Simulation summary

wet-etch step in which HF in water breaks the SiF2-Si bond on a Si(100)-like edge of the H-capped Si10 cage, 1 M etchant, 3 more waters treated explicitly, associative channel
functional: ωB97M-V/SMD//B3LYP-D4
remark: this method missed its lab check; in ωB97M-V/SMD it lies below a neighboring minimum, so is no barrier from that side
first transition-state free energy with respect to infinitely separated reactants (silicon–fluorine bond formation and hydrogen transfer, 25 °C): 27.9 kJ/mol